First-principles data

compound	symmetry	case	functional	remark	result
La5Sn3	P63/mcm	-	r²SCAN	-	mean CLTE (100 K) 8.6 ppm/K; mean CLTE (200 K) 9.6 ppm/K; mean CLTE (300 K) 9.8 ppm/K; mean CLTE (400 K) 9.9 ppm/K; mean CLTE (500 K) 9.9 ppm/K; mean CLTE (700 K) 9.9 ppm/K
SrCaTi2O6	Pmc21	-	r²SCAN	signs depend on the cell's orientation	e15 coefficient 6.35 C/m2; e24 coefficient 5.95 C/m2; e31 coefficient 0.83 C/m2; e32 coefficient 4.07 C/m2; e33 coefficient 6.11 C/m2
Zr5Si3N	P63/mcm	-	r²SCAN	-	TCR at 300 K 0.37 % per K; ρ(77 K) 12 micro-ohm cm; 300 K resistivity of a 8 nm line along the most conductive of the three axes 55 micro-ohm cm; current-weighted electron mean free path at 300 K 3.9 nm; transport relaxation time τtr (Drude model, 300 K) 9.6 fs; electronic part of the thermal conductivity at 300 K derived from the electrical resistivity via the W–F law 10 W/(m K)
GeAsS	Pnna, #52	-	r²SCAN+rVV10	-	ΔHf -0.3 eV per atom
NbFe6Ge6	P6/mmm, #191	-	r²SCAN	-	mean onsite force constant of the niobium atoms 133 N/m; mean onsite force constant of the iron atoms 175 N/m; mean onsite force constant of the germanium atoms 140 N/m
TiIrPtZn	I-4m2, #119	-	r²SCAN	-	plasma frequency 5.3 eV; ⟨v_F²⟩^(1/2) 0.69 ×10⁶ m/s; N(EF) for both spins 0.32 per eV per atom; electron–phonon mass-enhancement parameter λ 0.24; λtr 0.25; λtr-weighted median phonon energy 15 meV
BaVO3	Pm-3m, #221	-	r²SCAN+U	has imaginary modes; without LO-TO splitting	top zone-centre optical mode 488 cm^-1
BaV2O6	P-31m	electrons	r²SCAN + spin-orbit coupling	-	Seebeck coefficient (1e+18 cm⁻³ doping, 900 K) -780 μV/K; Seebeck coefficient (1e+19 cm⁻³ doping, 900 K) -582 μV/K; Seebeck coefficient (1e+20 cm⁻³ doping, 900 K) -383 μV/K; Seebeck coefficient (1e+21 cm⁻³ doping, 900 K) -185 μV/K